[r2SCAN] ZnSnAs2 (R3m) (remark: without LO-TO splitting): highest zone-center phonon = 243 cm-1
[HISS+SOC] Cu2VTeS3 (Cm), +1.5% biaxial strain in the (001) plane, other dimensions held: density of states within about 0.2 eV of the Fermi level = 0.408 states/eV per atom